Computed values

At the r²SCAN level, GaAgPd₄P (P4/mmm, tetragonal) (on the lattice of Pd4CuGaP) shows a density of states within about 0.2 eV of the Fermi level of 0.446 states/eV per atom.

According to rev-vdW-DF2, PdNiPt₈ (P4/m, tetragonal) (+1.6% biaxial strain in the (001) plane) has a net moment of 0.2 μB/atom.